| Formula | Space group | Method | ε<sub>1</sub> at 633 nm | Imaginary dielectric function ε<sub>2</sub>(633 nm) |
|---|---|---|---|---|
| monoclinic K<sub>3</sub>ScZr<sub>2</sub>S<sub>6</sub> | C2/m | r2SCAN meta-GGA | 4.3 | 0.53 |
| NiRu2Ga3 | Cmmm | r2SCAN meta-GGA | 2.2 | 18 |
| tetragonal Ni<sub>2</sub>Rh<sub>5</sub>Pt | I4/mmm | r2SCAN meta-GGA | -29 | 30 |
| tetragonal CaZrRh | P4/nmm | r2SCAN meta-GGA | -1.8 | 12 |
| rhombohedral Ca<sub>2</sub>LaMg<sub>2</sub>In<sub>2</sub> | R-3m | r2SCAN meta-GGA | 0.42 | 18 |
| CaAu6In | Pm-3 | r2SCAN meta-GGA | -9.0 | 12 |
| BaTiIr | P4/nmm | r2SCAN meta-GGA | -0.96 | 11 |
| Zr8Pd3Zn | P4/mmm | r2SCAN meta-GGA | -4.2 | 28 |